Calculations on PtCu2Al3 in P4/mmm with EAM (force field) (remark: doubtful: it relaxed to a cell whose proportions differ from the given one's by over 8%) yield a lowest optical phonon at the zone centre (negative if imaginary) of 82.00 cm⁻¹.
Calculations on Ta5Hf3 in P4/mmm with PET-OMAD-S (machine-learned potential) yield a lowest optical phonon at the zone centre (negative if imaginary) of 36.83 cm⁻¹.
With PET-OMat-S (machine-learned potential), we obtain for CoCu7 in No. 10 a lowest optical phonon at the zone centre (negative if imaginary) of 82.61 cm⁻¹.
Calculations on TiW2Ga3 in Cmmm with hybrid DFT (HSE06) yield a lowest optical phonon at the zone centre (negative if imaginary) of -32.77 cm⁻¹.
With rVV10, we obtain for C6H4BCl3N2Se in No. 12 (at 6 gigapascals) a lowest optical phonon at the zone centre (negative if imaginary) of 74.18 cm⁻¹.
With MACE-MPA-0 (machine-learned potential), we obtain for Au6Cu5 in No. 71 a lowest optical phonon at the zone centre (negative if imaginary) of 50.53 cm⁻¹.
Calculations on Rh3CuAl4 in No. 123 with SevenNet-0 (machine-learned potential) yield a lowest optical phonon at the zone centre (negative if imaginary) of 63.83 cm⁻¹.
With rVV10, we obtain for C8H5BrN2O6 in No. 2 a lowest optical phonon at the zone centre (negative if imaginary) of 31.94 cm⁻¹.
With PET-OMat-S (machine-learned potential), we obtain for CdHgSi2P4 in No. 82 a lowest optical phonon at the zone centre (negative if imaginary) of 55.06 cm⁻¹.
Calculations on Zn2Ga2S2Se3 in P-3m1 with PET-MAD-S 1.6+D3(BJ) (machine-learned potential) yield a lowest optical phonon at the zone centre (negative if imaginary) of -54.75 cm⁻¹.
Calculations on Mn2FePt2CoAl2 in No. 115 with DFT (r2SCAN) (remark: doubtful: the run may have ended in a false, metastable or unconverged electronic or spin state) yield a lowest optical phonon at the zone centre (negative if imaginary) of -315.5 cm⁻¹.
With PET-MAD-S 1.6 (machine-learned potential), we obtain for L12 titanium trialuminide in No. 221 (-3% [110] uniaxial strain) a lowest optical phonon at the zone centre (negative if imaginary) of 269.6 cm⁻¹.
With SevenNet-0 (machine-learned potential), we obtain for Lu4CO3 in No. 65 a lowest optical phonon at the zone centre (negative if imaginary) of -144.2 cm⁻¹.
With PET-OMat-S (machine-learned potential), we obtain for Ba2VInAl2S8 in No. 111 a lowest optical phonon at the zone centre (negative if imaginary) of 46.32 cm⁻¹.
Calculations on In2GeTe4 in No. 119 with PET-MAD-S 1.6 (machine-learned potential) yield a lowest optical phonon at the zone centre (negative if imaginary) of -104.8 cm⁻¹.
With PET-MAD-S 1.6 (machine-learned potential), we obtain for Ti3Nb2V2N7 in No. 160 a lowest optical phonon at the zone centre (negative if imaginary) of 87.99 cm⁻¹.
Calculations on SrTiSb2 in R-3m with PET-OMAD-S (machine-learned potential) yield a lowest optical phonon at the zone centre (negative if imaginary) of 108.6 cm⁻¹.
Calculations on ScNiLiAl in No. 216 with hybrid DFT (HSE06) yield a lowest optical phonon at the zone centre (negative if imaginary) of 143.8 cm⁻¹.
With PET-OMat-S (machine-learned potential), we obtain for Cr5PtPdNi3 in No. 38 a lowest optical phonon at the zone centre (negative if imaginary) of 103.4 cm⁻¹.
Calculations on KNaLiNiO2 in I-4m2 with DFT (PBEsol) yield a lowest optical phonon at the zone centre (negative if imaginary) of -109.2 cm⁻¹.
With PET-OMat-S (machine-learned potential), we obtain for Sc4GaC2Pb in No. 187 a lowest optical phonon at the zone centre (negative if imaginary) of 46.31 cm⁻¹.
Calculations on C3H12GaN in No. 160 (at 2 gigapascals) with PET-MAD-S 1.6+D3(BJ) (machine-learned potential) yield a lowest optical phonon at the zone centre (negative if imaginary) of -134.0 cm⁻¹.
With SevenNet-l3i5 (machine-learned potential), we obtain for LiLaTi2O6 in R3 a lowest optical phonon at the zone centre (negative if imaginary) of 79.90 cm⁻¹.
With MACE-MPA-0 (machine-learned potential), we obtain for iron disulphide in No. 58 (keeping the FeSe2 lattice) a lowest optical phonon at the zone centre (negative if imaginary) of 132.4 cm⁻¹.
With PET-MAD-S 1.6 (machine-learned potential), we obtain for InSc4N5 in No. 87 a lowest optical phonon at the zone centre (negative if imaginary) of 174.3 cm⁻¹.
Calculations on ZrCo2Sb in No. 194 with DFT (PBEsol) yield a lowest optical phonon at the zone centre (negative if imaginary) of 95.89 cm⁻¹.
With rVV10, we obtain for monoclinic benzene (C6H6) in P21/c (at 0.5 GPa) a lowest optical phonon at the zone centre (negative if imaginary) of 47.07 cm⁻¹.
Calculations on Zr4W in No. 87 with GAM yield a lowest optical phonon at the zone centre (negative if imaginary) of 86.18 cm⁻¹.
Calculations on NbCoAl5 in No. 123 with PET-OMat-S (machine-learned potential) yield a lowest optical phonon at the zone centre (negative if imaginary) of 161.8 cm⁻¹.
With PET-OMat-S (machine-learned potential), we obtain for YAgAl in No. 12 a lowest optical phonon at the zone centre (negative if imaginary) of 74.36 cm⁻¹.
With PET-MAD-S 1.6 (machine-learned potential), we obtain for MgAsF5 in No. 71 a lowest optical phonon at the zone centre (negative if imaginary) of -309.8 cm⁻¹.
With DFT (r2SCAN), we obtain for La4AsS7 in No. 115 a lowest optical phonon at the zone centre (negative if imaginary) of 50.03 cm⁻¹.